Computed values

At the MEAM (force field) level, wurtzite AlN (+2% biaxial strain in the (0001) plane, other dimensions held) shows an energy relative to the unstrained cell of 13.03 meV/atom and a mean in-plane stress, positive in tension of 9.509 GPa.